First-principles data

We ran HSE06 on K2EuSiSe5 (P21/c) and found that its computed band gap is 2.23 eV. Experimentally, it has a band gap of 2.0 eV (monoclinic).
We ran optB86b-vdW on rock-salt SrTe (Fm-3m) and found that its lattice constant a is 6.650 Å. Experimentally, it has a = 6.66 Å (NaCl type, 298 K).